- (1 0 0)-oriented tetragonal Ta₃Si surface in #82, 10.2 Å film: HSE06 hybrid DFT work function 4.12 eV